DFT results

* Hf10Ga6C (P-31m), (11-20) surface, 7.9 Å film: HISS calculated bandgap 0.00 eV
* chalcopyrite CdSiP$_{2}$, tungsten incorporated on the cadmium sublattice (W$_{Cd}$), 1 of 8 replaced: DFT-HSE06 (remark: doubtful) calculated maximum gap around the Fermi energy 0.935 eV; vs experiment: undoped CdSiP2 (I-42d): band gap 2.2 eV
* Rb$_{2}$AgCl$_{7}$ (C2/m, no. 12): mBEEF calculated minimum direct band gap 1.117 eV
* AgGa$_{7}$ (Fm$\bar{3}$m, no. 225), neutral hydrogen interstitial defect (H$_{i}$), supercell size: 32 atoms: DFT-PBEsol (remark: doubtful) DOS near E$_{F}$ (about ±0.4 eV) 0.393 states/eV per atom
* LiCaMgSiN$_{3}$ (C2/m, no. 12), carbon incorporated on the nitrogen sublattice (C$_{N}$) (4-fold site), 1 of 12 replaced: DFT-HSE06 a-axis length 5.555 Å, unit-cell edge length b 9.907 Å, c-axis lattice parameter 6.032 Å, average distance from the dopant site to its nearest neighbor 1.811 Å, relative change in volume per atom 1.958 %
* Hf$_{5}$TiC$_{6}$ (P$\bar{3}$m1, no. 164): r2SCAN+SOC DOS near E$_{F}$ (about ±0.4 eV) 0.127 states/eV per atom
* TaTi$_{5}$Fe$_{2}$ (P$\bar{4}$m2, no. 115): DFT-HSE06 volume 14.9 A^3/atom
* Mg$_{3}$RhAl$_{3}$Si$_{2}$ (10$\bar{1}$0) (P$\bar{6}$2m, no. 189), slab thickness = 11.6 Å: HISS (remark: doubtful: it includes the strain energy of another functional's geometry) specific surface energy 1.01 J m⁻²
* Yb$_{3}$Si$_{5}$ (P31m, no. 157), gallium incorporated on the silicon sublattice (Ga$_{Si}$) (3-fold site), 1 of 15 replaced: r2SCAN+SOC DOS near E$_{F}$ (about ±0.4 eV) 3.624 states/eV per atom
* Cs$_{4}$H$_{2}$FBr (Pmmm, no. 47): DFT-r2SCAN CBM effective mass 0.69 mₑ
* Ca$_{8}$Zn$_{3}$CdSi$_{4}$ (Pm$\bar{3}$m, no. 221): DFT-r2SCAN volume 23.9 A^3/atom
* CsAgCdTe2 (I-4m2), (100) surface, 9.1 Å film: DFT-PBEsol calculated minimum direct band gap 1.171 eV
* Na$_{2}$Mn$_{3}$Cl$_{8}$ (R$\bar{3}$m, no. 166), selenium incorporated on the chlorine sublattice (Se$_{Cl}$) (3-fold site), 1 of 16 replaced: DFT (LDA) calculated maximum gap around the Fermi energy 0.537 eV, calculated HOMO-LUMO energy gap ΔE$_{HL}$ 0.000 eV
* YPdAs (P4/nmm), P substituting for As, 1 in 8: rev-vdW-DF2 DOS near E$_{F}$ (about ±0.4 eV) 0.154 states/eV per atom
* NaY$_{3}$SiS$_{7}$ (P6$_{3}$, no. 173), neutral native silicon interstitial (Si$_{i}$), 24-atom supercell, referenced to the pure elements: PET-OMat-S (machine-learned potential) defect formation energy 3.35 eV
* Hf$_{3}$ZrCo$_{4}$Ni$_{4}$Zn$_{4}$ (P$\bar{4}$3m, no. 215): DFT-PBEsol calculated bandgap 0.00 eV
* Ba2CuN2 (I4/mmm), (100) surface, 6.0 Å film: PBEsol+DMFT max. long-lived d moment (PM state) 0.019 μ_B, largest unscreened (instantaneous) d-shell local moment 0.447 μ_B, mass enhancement m*/m 1.002
* Ba$_{3}$LaSr$_{4}$Zn$_{2}$ (Amm2, no. 38): SevenNet-l3i5 (machine-learned potential) compression modulus 14 GPa
* BaMgBiH (P3m1), neutral Bi interstitial, 32-atom cell, from the pure elements: DFT-r2SCAN defect formation energy 3.66 eV
* Ag$_{2}$Te$_{3}$ (001) (Immm, no. 71), slab thickness = 9.9 Å: DFT-PBEsol (remark: doubtful) electron work function 4.91 eV
* La$_{2}$Ir$_{4}$ZnGe$_{3}$ (P$\bar{4}$m2, no. 115), neutral germanium-on-iridium antisite (Ge$_{Ir}$) (site 1 of 3), 30-atom supercell, referenced to the pure elements: MACE-MPA-0 (machine-learned potential) defect formation energy 1.32 eV
* TiTaNi2Al4 (Pmm2): DFT-r2SCAN compression modulus 150 GPa
* Cu4C4N4SeS3 (R3m): DFT-HSE06 CBM effective mass 0.50 mₑ
* LuMoO$_{4}$ (C2/c, no. 15): PBEsol+DMFT max. long-lived d moment (PM state) 0.862 μ_B, largest unscreened (instantaneous) d-shell local moment 1.639 μ_B
* HfPt$_{2}$S$_{6}$ (R$\bar{3}$, no. 148), ultrathin sheet, thickness of 2 layers: r2SCAN+D3(BJ) electron affinity 4.76 eV
* TiNi$_{3}$Al$_{4}$ (100) (I4/mmm, no. 139), slab thickness = 9.7 Å: HSEsol DOS near E$_{F}$ (about ±0.2 eV) 0.337 states/eV per atom, near-E$_{F}$ spin polarization -10.90 %, largest local spin magnetic moment μ$_{spin}$ 1.508 μ_B
* VPd$_{3}$ (Pm$\bar{3}$m, no. 221), bismuth incorporated on the vanadium sublattice (Bi$_{V}$), 1 of 8 replaced: DFT-PBEsol (remark: not the ground state) DOS near E$_{F}$ (about ±0.4 eV) 0.960 states/eV per atom, near-E$_{F}$ spin polarization 64.49 %, total spin magnetic moment of the cell 8.709 μ_B, largest local spin magnetic moment μ$_{spin}$ 1.550 μ_B
* SrCaIrRh$_{3}$ (R3m, no. 160): MS-B86bl DOS near E$_{F}$ (about ±0.4 eV) 1.027 states/eV per atom
* AcScTeO$_{6}$ (P312, no. 149): DFT (LDA) (remark: doubtful: it includes the strain energy of another functional's geometry) E$_{f}$ -2.88 eV per atom
* TeO$_{2}$ (010) (Fdd2, no. 43), slab thickness = 7.9 Å: DFT-PBEsol electron affinity 3.06 eV
* CuFeCl$_{3}$Br (P1, no. 1), neutral bromine vacancy (V$_{Br}$), supercell size: 24 atoms: HSEsol (remark: doubtful) calculated maximum gap around the Fermi energy 1.043 eV
* Sc$_{6}$Cu$_{4}$AlIn (I4/mmm, no. 139): DFT-HSE06 calculated bandgap 0.00 eV